Calculated properties

L10 VPt, +2% equibiaxial strain in (001), other strain components zero
functional: HSE06
electronic density of states near the Fermi level (within about 0.2 eV): 0.451 states/eV per atom
mean carrier speed at the Fermi energy: 6.584 10⁵ m/s
strain energy: 21.53 meV per atom
average in-plane stress (tensile positive): 11.80 GPa

Ca2Fe2OS2F2 in I4/mmm
functional: r²SCAN
remark: doubtful: the run may have ended in a false, metastable or unconverged electronic or spin state
electronic density of states near the Fermi level (within about 0.2 eV): 0.243 states/eV per atom
spin polarization near E_F: -99.46 %

RbO2F2 in C2/m
functional: AM05
remark: doubtful: it relaxed to a cell whose proportions differ from the given one's by over 8%
electronic density of states near the Fermi level (within about 0.2 eV): 1.021 states/eV per atom

CuPt2Si in C2/m
functional: HSE06
electronic density of states near the Fermi level (within about 0.2 eV): 0.184 states/eV per atom

MgHfZn6 in P4/mmm
functional: rSCAN
electronic density of states near the Fermi level (within about 0.2 eV): 0.474 states/eV per atom

AgIn3 in P4/mmm
functional: HSEsol+SOC
remark: doubtful
electronic density of states near the Fermi level (within about 0.2 eV): 0.309 states/eV per atom

Zn2ZrN2 in P-3m1, on the lattice of Mg2ZrN2
functional: r²SCAN+SOC
electronic density of states near the Fermi level (within about 0.2 eV): 0.094 states/eV per atom

cobalt cyanamide (CoCN2) in P6_3/mmc, -1% biaxial strain parallel to (0001)
functional: r²SCAN+rVV10
electronic density of states near the Fermi level (within about 0.2 eV): 0.324 states/eV per atom
strain energy: 1.566 meV per atom
average in-plane stress (tensile positive): -2.771 GPa

SrPdP in I41md, -0.5% uniaxial strain along [100]
functional: HSE06
electronic density of states near the Fermi level (within about 0.2 eV): 0.345 states/eV per atom
strain energy: 0.172 meV per atom
uniaxial stress (+ tensile, − compressive): -0.476 GPa

SrMgCu2Zn2 in P-3m1
functional: HSE06
electronic density of states near the Fermi level (within about 0.2 eV): 0.400 states/eV per atom
polycrystalline shear modulus in the Voigt-Reuss-Hill approximation: 24.81 GPa
polycrystalline Young's modulus (Hill): 63.82 GPa
elastic constant C11: 98.90 GPa
elastic constant C12: 36.75 GPa
elastic constant C13: 29.54 GPa

MoAlB4 in Immm
functional: r²SCAN
electronic density of states near the Fermi level (within about 0.2 eV): 0.276 states/eV per atom
direction-averaged ω_p: 5.448 eV
direction-averaged ρλ: 11.36 10⁻¹⁶ Ω m²

ZnNbPt2 in P4/mmm
functional: r²SCAN
electronic density of states near the Fermi level (within about 0.2 eV): 0.358 states/eV per atom